Computed values

* Ti₃W (Fm-3m, #225): GGA-PBE (remark: doubtful: it includes the strain energy of another functional's geometry) formation energy 0.1 eV/atom
* Mo₂Re (Fmmm, #69): GGA-PBEsol formation energy 0.1 eV/atom
* PdTeS (Pca2₁, #29): GGA-PBE (remark: doubtful: it includes the strain energy of another functional's geometry) formation energy -0.2 eV/atom
* La₂HfTiO₇ (Imma, #74): GGA-PBE formation energy -3.4 eV/atom
* ScSbGe₂Se₅ (P3m1, #156): PET-MAD-S 1.6 (machine-learned potential) (remark: doubtful: it includes the strain energy of another functional's geometry) formation energy -0.7 eV/atom
* Sc₅GaN₆ (C2/m, #12): GGA-PBEsol formation energy -1.7 eV/atom
* ordered HfSi₀.₇₅Ge₀.₂₅O₄ (P-43m, #215): GGA-PBE formation energy -2.9 eV/atom
* Ga3Al2Sb5 (R3m): r²SCAN (remark: doubtful: it includes the strain energy of another functional's geometry) formation energy -0.2 eV/atom